At the GFN1-xTB (tight binding) level, β-silicon nitride (space group P6_3/m, no. 176) shows a harmonic average of the effective mass of holes over crystal directions of 1.674 m_e.
At the HSE level, silica (space group P6_322, no. 182) shows a calculated bandgap energy of 7.2 eV. As measured, SiO2 (amorphous, fused silica) has a band gap of 9.0 eV (298 K).
According to GGA-PBEsol, cubic trivanadium silicide (under biaxial strain of +1% in the (001) plane) (remark: doubtful: the average over energy may be far from the value at the Fermi level itself, and can even change the other way) has an electronic density of states near the Fermi level (within about 0.2 eV) of 1.438 states/eV per atom.
According to r²SCAN, Sn3AlV12 (space group Pmmm, no. 47) (under biaxial strain of +2.25% in the (100) plane) has a lattice parameter a of 4.797 angstrom, a unit cell dimension b of 5.046 angstrom, a cell parameter along the c axis of 9.943 angstrom, a ρ of 6.860 g/cm^3, a mean nearest-neighbour (NN) spacing of 2.453 angstrom and a minimum first-shell coordination distance d_min of Al of 2.671 angstrom.
At the LDA level, PtTaSe4 (space group P2/m, no. 10) shows an electronic density of states near the Fermi level (within about 0.2 eV) of 0.545 states/eV per atom.
According to optB88-vdW, AuAsF4 (space group Cmmm, no. 65) has an average electron effective mass of 0.73 m_e.
According to GGA-PBE, Rb6GaAlO6 (space group Cm) has a ΔHf of -1.7 eV atom⁻¹.
According to r²SCAN, HgPt3 (space group Pm-3m, no. 221) (+1.6% (111) biaxial strain, out-of-plane dimension fixed) (remark: without LO-TO splitting) has a highest phonon wavenumber at q = 0 (without LO–TO splitting) of 156 1/cm.
At the r²SCAN level, YGe3 (space group Cmcm, no. 63) (under biaxial strain of -3% in the (001) plane) shows a lattice parameter a of 3.904 angstrom, a unit cell dimension b of 20.47 angstrom, a cell parameter along the c axis of 3.976 angstrom, a ρ of 6.415 g/cm^3, a mean nearest-neighbour (NN) spacing of 2.587 angstrom and a minimum first-shell coordination distance d_min of Ge of 2.443 angstrom.
At the GGA-PBEsol level, Pb2ZrTiO6 (space group P4mm) (-2% biaxial strain in the (100) plane) shows a cell parameter along the c axis of 4.179 angstrom, a ρ of 8.179 g/cm^3, a mean nearest-neighbour (NN) spacing of 2.036 angstrom, a minimum first-shell coordination distance d_min of Zr of 1.982 angstrom, a longest center-to-vertex distance in the Zr coordination polyhedron of 2.197 angstrom and an out-of-plane strain ε⊥ for the (100) orientation of 1.427 %.
According to GGA-PBE, CrCTe (space group Pmn21) (-2% biaxial strain in the (010) plane) has a longest center-to-vertex distance in the C coordination polyhedron of 2.169 angstrom and an out-of-plane strain ε⊥ for the (010) orientation of 2.282 %.
At the GGA-PBEsol level, a two-dimensional crystal of molybdenum trisulfide shows a mean nearest-neighbour (NN) spacing of 2.190 angstrom, a z_max − z_min of the atomic positions of 6.136 angstrom, a lattice parameter a of 4.447 angstrom, a unit cell dimension b of 7.552 angstrom and an average first-shell bond length around the S site of 2.265 angstrom.
According to GGA-PBEsol, MgSi2 (space group R-3m, no. 166) (uniaxial strain ∥ [0001]: -0.8%) has a mean lateral strain ε_lat of 0.137 %.
At the GGA-PBEsol level, Zn7MgO8 (space group C2/m, no. 12) (under biaxial strain of -1% in the (001) plane) shows a volume of 10 Å^3/atom.
At the GGA-PBEsol level, ZnMgTe2 (space group P3m1, no. 156) (under biaxial strain of +3% in the (11-20) plane) (remark: without LO-TO splitting) shows a highest phonon wavenumber at q = 0 (without LO–TO splitting) of 248 1/cm.
At the GGA-PBEsol level, CoNiB2 (space group P2_1/m, no. 11) shows an electronic density of states near the Fermi level (within about 0.2 eV) of 0.494 states/eV per atom.